| compound | space group | system | method | remark | result |
|---|---|---|---|---|---|
| wurtzite gallium mononitride | - | F on the N site neighboring Cd on the Ga site, in the q = -1 charge state | r2SCAN | such values missed their lab check | initial-state chemical shift of the nitrogen 1s binding energy for one atom 3.7 Å from the centre of the defect, referenced to the perfect lattice -0.63 eV |
| bixbyite diindium trioxide | Ia-3 | native O interstitial neighboring Mo on the In site, lowest-energy configuration for each charge state | DD-r²SCAN | not checked against measurements | Ω_rel for q = +1 with E_F at the valence-band maximum 1.7 Å³; V_rel (q = +1, E_F = CBM) 7.4 Å³; lower bound over defect orientations of the formation energy change per unit tensile biaxial strain in the (001) plane, charge +1, Fermi level at VBM -47 meV/%; upper bound over defect orientations of the formation energy change per unit tensile biaxial strain in the (001) plane, charge +1, Fermi level at VBM -4 meV/%; lowest slope of formation energy vs. tensile strain among defect orientations, uniaxial stress along [110], charge +1, Fermi level at the valence band maximum -48 meV/%; max. dE_f/dε over orientations (uniaxial stress ∥ [110], tensile ε > 0, q = +1, E_F = E_VBM) 45 meV/% |
| Ni solute at the (11-23)[1-100] symmetrical tilt grain boundary in hcp Ru | - | solute swapped for a Ru atom 3.1 Å from the plane of the boundary, one per 0.83 nm² of boundary area | r2SCAN | this method missed its lab check | ΔE_seg (bulk Ru substitutional reference, negative = exothermic segregation) -0.20 eV |
| hydroxylated α-cristobalite SiO2(101) (single silanols, 4.9 OH/nm²) | - | band of the bend of OH bonded to Si (mixed with the Si-O stretch of OH bonded to Si; motion of the slab's own bonds; the higher in wavenumber of 2 such; one mode per cell) at the reacting site after the step O-H* + MoOCl4 → O-MoOCl3* + HCl, 1.6 nm² surface cell | rev-vdW-DF2 | not checked against measurements; the product may have lower forms | infrared band strength per cell for out-of-plane polarisation 100 km/mol |
| amorphous In-Ga-Zn oxide (In:Ga:Zn = 2:3:1) | - | Zn atom (bonded to 4 O; 2.19 Å from the defect) at an O vacancy (charge 0; the missing O was bonded to 1 In, 1 Ga and 1 Zn; nearest metals In at 1.8 Å, Ga at 2.0 Å, Zn at 2.2 Å, In at 3.3 Å and In at 3.5 Å) | HSE06 on r²SCAN geometries | such values missed their lab check; a learned potential made the glass; includes a lasting rearrangement of the glass | ⁶⁷Zn quadrupole coupling constant (C_Q) -15.7 MHz |
| bare Cu(100) | - | ordered monolayer of the alkyne C8H6 (R-C≡CH → RCC* + ½ H2, R = phenyl) | optB88-vdW on rev-vdW-DF2 geometries | this kind of calculation missed its lab check | coverage Γ of lowest E per molecule (tested at 3.94, 4.51 and 5.26) 3.94 molecules/nm² |
| a Si vacancy near the interface of SiO2 on 4H-SiC(1-100) | - | 5.5 Å into the 4H-SiC from interface 1, at a site bonded to 4 C | HISS | one site in one model; the same calculation in HSE06 missed its lab check | Hubbard U of the defect level, U_eff, with q = -2 as the middle charge state 0.40 eV; Hubbard U of the defect level, U_eff, with q = -3 as the middle charge state 0.50 eV |
| scission of the Si–Si bond in the Si native oxide model cluster SiH(OSiH3)2-SiH3 by aqueous NH2O⁻ | - | 3 extra explicit H2O, [etchant] = 1 M, associative pathway | PBE0-D3(BJ)/SMD//B3LYP-D4 | this method missed its lab check | Gibbs free energy of association of the separated reactants into the reactant complex at 25 °C 33.2 kJ/mol; Gibbs energy change from the separated reactants to the first intermediate (adduct) at 25 °C -12.5 kJ/mol; relative Gibbs energy of TS2 (Si-Si cleavage, 25 °C, separated reactants = 0) 13.8 kJ/mol; Gibbs energy of the 2nd intermediate with respect to the infinitely separated reactants at 25 °C (bond ruptured, new group attached to the centre) 5.0 kJ/mol; G(TS3, H transfer) − G(isolated reactants) at 25 °C 21.5 kJ/mol; Gibbs free energy of the product complex relative to the separated reactants at 25 °C -94.0 kJ/mol |
| Al2O3(0001) (α phase, clean surface) | - | Cl atom (in Cl5W; bonded to W, and to Al of the surface; Cl-W 2.53 Å, Cl-surface Al 2.29 Å) of reacted WCl6 (split into Cl5OW (with O from the slab, on Al) and Cl (on Al)), adsorbed at an areal density of 0.73/nm² | r²SCAN ΔSCF on r²SCAN+rVV10 geometries | not checked against measurements; other products may be lower | Cl 2p3/2 XPS chemical shift referenced to the Cl atom bonded to W in the free WCl6 molecule -0.89 eV; initial-state contribution to the Cl 2p3/2 core-level shift relative to Cl bonded to W in gas-phase WCl6 -0.54 eV; final-state relaxation contribution to the Cl 2p3/2 chemical shift from chlorine bonded to tungsten in the free WCl6 molecule -0.35 eV |
| β-trisilicon tetranitride | - | Re on the Si site, charge 0, spin 1/2, about Cs symmetry, nucleus: Re with 5 N at 1.89 to 2.58 Å, part of the defect and with the most spin | DD-PBE0 on HSE06 geometries | - | integrated spin magnetization in the atom's Voronoi volume 0.709 electrons |
| orthorhombic Hf0.5Zr0.5O2 between TiN(111) electrodes with 5.6 more O per nm² | - | O atom (bonded to 2 Ti at 2.02 Å and 2 Zr at 2.08 to 2.80 Å; 2.3 Å from the defect's centre; 1.4 Å outside the electrode's outer plane that the polarization points away from) at interstitial F (2.1 Å into the orthorhombic Hf0.5Zr0.5O2 from the electrode's outer plane that the polarization points away from) in a stack | PBEsol ΔSCF on r²SCAN geometries | atoms' shifts narrowly missed their lab check; one small model of the interface; the oxide has a head-to-head domain wall; the oxide's binding energies are probably too high | O 1s XPS peak position in binding energy (E_F = 0, calibrated to one measured peak) 530.53 eV |
| SiHOC(CH3)(CHC(CH3)(O)) adsorbate on Ir(100) | - | - | optB88-vdW//rev-vdW-DF2 | the same calculation in rev-vdW-DF2 missed its lab check | E_f (vs. CH4(g), H2O(g), SiH4(g), H2(g)) 1.16 eV |
| decomposition Al(CH3)Cl* → AlCl* + CH3* on CuAl(001) in its η2 phase (Al/Cu-terminated, axes b < c < a) | - | - | RPBE//rev-vdW-DF2 | - | activation barrier relative to the adsorbed reactant 0.66 eV |
| polar Pca2_1 Hf0.5Zr0.5O2(001) slab between two RuAl(110) electrodes held at the same potential | - | 8 cation planes thick, ordered alloy, CsCl-type RuAl strained to fit the film, abrupt single-domain model, polarization counted from cubic fluorite, with 1/2 H added for each outermost cation at its top interface, polarized away from the top interface, planes counted from the interface that the polarization points away from | r²SCAN+rVV10 | not checked against measurements | average Bader charge of the cations in cation plane 1 2.52 e; average Bader charge of the cations in cation plane 2 2.67 e; average Bader charge of the cations in cation plane 3 2.67 e; average Bader charge of the cations in cation plane 4 2.67 e; average Bader charge of the cations in cation plane 5 2.67 e; average Bader charge of the cations in cation plane 6 2.67 e |
| diffusion of the interstitial H along the coincidence interface of B20 CoSi(001) with Ti-terminated TiN(111) | - | 6:15 heterointerface supercell, azimuthal angle 0°, misfit strain of 1.5% and -2.4% accommodated in TiN | RPBE | the same calculation in r2SCAN missed its lab check; an idealized interface; not relaxed in its magnetic state; the interface was relaxed in a higher electronic state | energy barrier to migration along [100] 0.77 eV; energy barrier to migration along [010] 0.86 eV; lowest-direction migration energy relative to bulk -0.08 eV; migration barrier in the easiest direction minus the bulk's, plus the segregation energy -1.17 eV |
| amorphous oxide with a metal composition of In:Ga:Zn = 1:2:1 | - | Zn atom (bonded to 4 O at 1.91 to 2.18 Å), pristine, quenched model 8 | r2SCAN | such values missed their lab check; a learned potential made the glass | ⁶⁷Zn quadrupole coupling constant (C_Q) 32.3 MHz; asymmetry parameter η of the electric field gradient tensor 0.17 |